HgSbF6 (space group P42/mcm)
functional: DFT-r2SCAN
EFG Vzz (Hg): 1.61 ×10²¹ V/m²
EFG asymmetry (Hg): 0.19
magnitude of e²qQ/h at the Hg site: 15.1 MHz
highest-frequency Hg NQR line: 7.59 MHz

HoPt4In (space group F-43m)
functional: DFT-r2SCAN
EFG Vzz (Pt): -31.3 ×10²¹ V/m²
EFG asymmetry (Pt): 0.00

Mg4IrPdIn2 (space group P-6m2)
functional: DFT-r2SCAN
EFG Vzz (Ir): -2.30 ×10²¹ V/m²
EFG asymmetry (Ir): 0.00
magnitude of e²qQ/h at the Ir site: 45.4 MHz
highest-frequency Ir NQR line: 22.7 MHz

La4Fe (space group Fdd2)
functional: DFT-r2SCAN
EFG Vzz (Fe): -10.4 ×10²¹ V/m²
EFG asymmetry (Fe): 0.48

BaSrCa2Pd (space group P4/mmm)
functional: DFT-r2SCAN
EFG Vzz (Pd): 1.56 ×10²¹ V/m²
magnitude of e²qQ/h at the Pd site: 25.0 MHz
highest-frequency Pd NQR line: 7.49 MHz

Mo3Rh6Pt (space group P21/m)
functional: DFT-r2SCAN
EFG Vzz (Pt): 3.47 ×10²¹ V/m²
EFG asymmetry (Pt): 0.05

IrWO6 (space group P21/c)
functional: DFT-r2SCAN
EFG Vzz (Ir): -0.60 ×10²¹ V/m²
EFG asymmetry (Ir): 0.72
magnitude of e²qQ/h at the Ir site: 11.7 MHz
highest-frequency Ir NQR line: 6.36 MHz

RuPt2Al4 (space group R-3m)
functional: DFT-r2SCAN
EFG Vzz (Pt): -5.73 ×10²¹ V/m²
EFG asymmetry (Pt): 0.00

BaIr2GaGe (space group I4mm)
functional: DFT-r2SCAN
EFG Vzz (Ir): 13.1 ×10²¹ V/m²
EFG asymmetry (Ir): 0.10

Pd2Pt5Ga (space group Pbam)
functional: DFT-r2SCAN
EFG Vzz (Pd): 2.34 ×10²¹ V/m²

Rb2PbHgI6 (space group P1)
functional: r2SCAN+rVV10
EFG Vzz (Hg): 9.77 ×10²¹ V/m²
EFG asymmetry (Hg): 0.66
magnitude of e²qQ/h at the Hg site: 91.4 MHz
highest-frequency Hg NQR line: 48.9 MHz

RbYAuTe3 (space group Cmcm)
functional: r2SCAN+rVV10
EFG Vzz (Au): -8.44 ×10²¹ V/m²
EFG asymmetry (Au): 0.79
magnitude of e²qQ/h at the Au site: 112 MHz
highest-frequency Au NQR line: 61.4 MHz